Computed values

1. O vacancy holding one H in amorphous Sn-Zn oxide (Sn:Zn = 1:2): r2SCAN meta-GGA (remark: a learned potential made the glass; not checked against measurements; the RPA puts such levels lower in energy; some of its traps are shallow in r2SCAN, and may ionise in a larger cell) standard deviation over sites of the Fermi level at which charge states +1 and -1 have equal formation energy 0.32 eV, standard deviation of the (+1/-1) charge transition level over sites, after any downhill hop in each charge state 0.28 eV